Calculated properties

| Formula | Symmetry | Case | Method | Electron-phonon coupling constant λ | experiment |
|---|---|---|---|---|---|
| anti-CdI2-type Ti2O | P-3m1 | - | linear response in r2SCAN | 0.24 | - |
| SrCaZn3 | Cmcm | - | linear response in r2SCAN | 0.51 | - |
| ordered ScMg0.5Zn1.5 | P-3m1 | - | linear response in r2SCAN | 0.33 | - |
| Y3Mg5 | Cmmm | - | linear response in r2SCAN | 0.28 | - |
| rock-salt NbC | Fm-3m | - | linear response in PBEsol | 0.79 | electron–phonon coupling constant 0.61 |
| AuAs2 | C2/c | - | linear response in r2SCAN | 0.69 | - |
| Hf5TaC4 | C2/m | - | linear response in r2SCAN | 0.61 | - |
| SrMg2Zn3 | P6/mmm | spin-orbit: if heavy | linear response in r2SCAN | 0.63 | - |
| LiBa2In7 | P-4m2 | - | linear response in r2SCAN | 0.49 | - |
| Nb5N4 | I4/m | - | linear response in r2SCAN | 1.61 | - |
| ZrNbB4 | P6/mmm | - | linear response in PBEsol | 0.33 | - |
| Sc2Cu5Ga3 | Cmc2_1 | - | linear response in r2SCAN | 0.32 | - |
| Zr3ZnN | Cmcm | - | linear response in r2SCAN | 0.52 | - |
| Sc2ZrN2 | Immm | - | linear response in r2SCAN | 0.40 | - |
| Ti6ON2 | P-31m | - | linear response in r2SCAN | 0.43 | - |
| Al3Ge | Pm-3m | - | linear response in r2SCAN | 0.98 | - |